Computed values

formula	symmetry	method	result
NbWO5	P-1	HSEsol	mean atomic volume 12 Å³/atom
V5P3N	P63/mcm	r²SCAN	max. atomic moment 0.50 Bohr magnetons; magnetisation μ0M 0.00 T; abs(P(EF)) 0.00 %; ferromagnetic stabilization energy relative to the lowest competing magnetic order -4 meV per magnetic atom
Gd2Mo4O15	P-1	r²SCAN+U	shear modulus G 33 GPa; Young's modulus E 84 GPa
Zn2SiO4	R-3	DD-r²SCANH with spin-orbit coupling	smallest vertical gap relative to the band gap Eg, both from DD-r2SCANH 0.00 eV